DFT results

[HSE] AlInPSb (Cm, no. 8): formation energy referenced to the Cm phases of Al2PSb and In2PSb = -2.530 meV per atom
[r²SCAN] CuAl2-type FeGe2, -2.4% uniaxial deformation along [001]: lowest zone-center optical phonon frequency (negative if imaginary) = 139.6 cm⁻¹
[HSE] Cd4HgSSe4 (R3m, no. 160), under biaxial strain of +1.6% in the (0001) plane (remark: without LO-TO splitting): highest-frequency Γ mode without LO–TO splitting = 270 cm⁻¹
[LDA] CsSiTe3 (P-1, no. 2) (remark: doubtful: it relaxed to a cell whose proportions differ from the given one's by over 8%): average volume per atom = 36.5 Å³ per atom
[r2SCAN+D3(BJ)] HfMoS3Te (P3m1, no. 156), at a pressure of 1 GPa: average volume per atom = 20.8 Å³ per atom
[rVV10] PbP2Te4 (R-3m, no. 166): bulk modulus B_0 = 42 GPa
[LDA (VWN)] CaPd2Sn (R-3m, no. 166), +4.5% uniaxial deformation along [1-100]: theoretical band gap = 0.00 eV
[BEEF-vdW] Sc3HfSn2N2 (P3m1): ΔE_f = -1.19 eV per atom